Calculated properties

compound, space group, case, functional, remark, result
zircon lutetium orthovanadate, -, -0.5% uniaxial strain along [110], DFT-r2SCAN, doubtful, directional harmonic mean hole mass ⟨1/mh*⟩⁻¹ 6.456 m0
C8H12N4, P-1, -1.2% uniaxial strain along [001], HSE06+D3, doubtful, directional harmonic mean hole mass ⟨1/mh*⟩⁻¹ 8.379 m0
WO3, Pbcn, at 12 GPa, DFT-HSE06, doubtful: the result may have an error that comes from the set-up or the analysis, directional harmonic mean hole mass ⟨1/mh*⟩⁻¹ 3.072 m0
VNbLi2Te4, P-6m2, -, PBEsol+SOC, doubtful: the gap is so narrow that the bands may be inverted, directional harmonic mean hole mass ⟨1/mh*⟩⁻¹ 1.232 m0
Ba2AgSbO6, I4/m, -, revTPSS, doubtful, directional harmonic mean hole mass ⟨1/mh*⟩⁻¹ 2.021 m0
C7H8N4Te, P21, -2% biaxial strain in the (010) plane, HSE06+D3, doubtful, directional harmonic mean hole mass ⟨1/mh*⟩⁻¹ 6.567 m0
LiBrF6, R-3m, -, DFT-PBEsol, -, directional harmonic mean hole mass ⟨1/mh*⟩⁻¹ 3.912 m0
minrecordite (ZnCaC2O6), -, -, MS1, -, directional harmonic mean hole mass ⟨1/mh*⟩⁻¹ 2.345 m0
Ga7N2P5, I-4m2, -, DFT-r2SCAN, -, directional harmonic mean hole mass ⟨1/mh*⟩⁻¹ 0.228 m0; median optical transition energy E_med 5.186 eV
Pt2ZrSe6, C2/m, -, TM, -, directional harmonic mean hole mass ⟨1/mh*⟩⁻¹ 0.521 m0
AlScBaO4, Imma, -, DFT-PBEsol, -, directional harmonic mean hole mass ⟨1/mh*⟩⁻¹ 1.169 m0
Sc2SeTe2, R3m, +1.2% biaxial strain in the (0001) plane, rev-vdW-DF2, -, directional harmonic mean hole mass ⟨1/mh*⟩⁻¹ 0.272 m0; E(ε) − E(0) 2.158 meV per atom; average in-plane stress (σxx + σyy)/2 (tensile > 0) 1.087 GPa
GaBN2, P-6m2, -, rev-vdW-DF2, doubtful, directional harmonic mean hole mass ⟨1/mh*⟩⁻¹ 0.516 m0
CdAg2SiS2Se2, C2, -, DFT-r2SCAN, -, directional harmonic mean hole mass ⟨1/mh*⟩⁻¹ 1.019 m0
Fr2AsOF5, I4mm, "-2.4% uniaxial strain along [110], other dimensions held", MVS, doubtful, directional harmonic mean hole mass ⟨1/mh*⟩⁻¹ 3.124 m0
GaAl3Sr2Se8, Pm, on the lattice of Ba2Al3GaSe8, vdW-DF-C09, -, directional harmonic mean hole mass ⟨1/mh*⟩⁻¹ 0.732 m0
C4H9Cl2F3O3PTeSb, P21/c, -, vdW-DF-cx, -, directional harmonic mean hole mass ⟨1/mh*⟩⁻¹ 3.799 m0
C3H4I2O2, P21/c, at 1 GPa, r2SCAN+D3(BJ)-ATM, -, directional harmonic mean hole mass ⟨1/mh*⟩⁻¹ 1.806 m0
C16H4Br4N4, P-1, -, HSE06+D3, doubtful, directional harmonic mean hole mass ⟨1/mh*⟩⁻¹ 1.100 m0
Au3La3Sb2AsH3, R3, -, DFT-PBEsol, doubtful: the gap is so narrow that the bands may be inverted, directional harmonic mean hole mass ⟨1/mh*⟩⁻¹ 0.150 m0
Mg7Se5Te2, R3m, -, DFT-r2SCAN, -, directional harmonic mean hole mass ⟨1/mh*⟩⁻¹ 0.552 m0
Bi2Si3S9, P63/m, -, SCAN, -, directional harmonic mean hole mass ⟨1/mh*⟩⁻¹ 1.415 m0
Hg2BiSbO6, R-3, -, DFT-PBEsol, -, directional harmonic mean hole mass ⟨1/mh*⟩⁻¹ 1.040 m0; median optical transition energy E_med 5.235 eV
Zn3Be3SeTe5, P3m1, -, DFT-PBEsol, -, directional harmonic mean hole mass ⟨1/mh*⟩⁻¹ 0.322 m0; Hill-averaged shear modulus GH 30.68 GPa; modulus of elasticity (Hill average) 77.97 GPa; elastic stiffness constant C11 99.03 GPa; elastic stiffness constant C12 36.94 GPa